Simulation summary

1. Co8Fe3Ru3Ni2 (space group Fmm2): hybrid DFT (HSE06) magnetic moment per atom 1.91 μ_B/atom
2. W2Mo2S5Te3 (space group P3m1), Sc replacing W (next to 6 S), substitution level 1/6: r²SCAN+rVV10 cell length a 3.350 Å, unit-cell parameter c 25.73 Å, average distance from the dopant site to its 6 nearest neighbors 2.571 Å, per-atom volume change ΔV/V0 1.411 %
3. CaTlTeI (space group R3m), sheet, N = 2 layers: r²SCAN+rVV10 cleavage energy Ecl 0.46 J m-2
4. ordered AgCl0.5Br0.5 (space group I-42d), (110) surface plane, 6.4 Å thin film: MS2 IP 6.44 eV
5. PtPS (space group P213), (001) surface plane, 8.7 Å thin film: DFT (LDA) (remark: doubtful: it includes the strain energy of another functional's geometry) surface energy γ 0.74 J m-2
6. Mg2IrSi2 (space group P4/mbm), (100) surface, 6.2 Å film: HSE12s+SOC E_vac − EF 3.54 eV
7. BaSr2Mg (space group P4mm): v2-sregTM DOS near EF (about ±0.4 eV) 1.239 states/eV per atom
8. CrPd4 (space group I4/m): PET-OMat-S (machine-learned potential) (remark: not the ground state) elastic constant C44 86.47 GPa, ν_VRH 0.308, polycrystalline longitudinal sound velocity 4.432 km/s, isotropic aggregate VS 2.333 km/s, ΘD (elastic) 314.6 K
9. W2Ru6SiGe3 (space group I4mm): PET-OMat-S (machine-learned potential) GH 97.54 GPa, Young's modulus E in the Hill approximation 258.2 GPa, largest normal-mode wavenumber at the simulation cell's Brillouin-zone center 308.8 cm-1, E_mix (ref. WRu3Si2 and WRu3Ge2, both P4/mmm) 9.051 meV atom⁻¹, ν_VRH 0.324, polycrystalline longitudinal sound velocity 5.575 km/s
10. ordered Ba0.75Sr0.25O2 (space group Immm): PBEsol+D3 (remark: doubtful: it includes the strain energy of another functional's geometry) E_mix (ref. BaO2 and SrO2, both I4/mmm) 13.53 meV atom⁻¹
11. Nb2Mo2S3Se5 (space group P3m1), Cr replacing Nb (site 2 of 2), substitution level 1/6: r²SCAN+rVV10 substitutional energy 1.24 eV
12. Hf4InGaN2 (space group P-6m2), S replacing N, substitution level 1/8: r²SCAN+rVV10 (remark: doubtful) substitutional energy 2.08 eV